According to r2SCAN meta-GGA, a B_N center in hexagonal ordered Ti2Sn0.5Si0.5N [P-6m2] (1 out of 8) has a density of states within about 0.4 eV of the Fermi energy of 0.517 states/eV per atom.

According to MGGAC, a neutral Sb vacancy in Zr6IrSb2 [P31m] (27-atom cell) has a density of states within about 0.4 eV of the Fermi energy of 0.842 states/eV per atom.